Calculated properties

crystal & case & theory & remark & areal density at saturation (limit: no sites left, or further molecules bound more than 0.7 eV less strongly than the first) [molecules per nm²] \\
\hline
OH-terminated amorphous SiO2 (4.1 OH nm⁻²) & inhibitor layer of isopropanol (bound by iPrOH → C3H7O* + H*, opening a bond of the surface), in-plane cell area 1.45 nm² & optB88-vdW//r²SCAN+rVV10 & r2SCAN+rVV10 missed its lab check on layers' densities and losses; one more molecule would fit; one patch of a glass that a learned potential made; sensitive to the site; the slab has a lower form; this layer may not form & 1.4 \\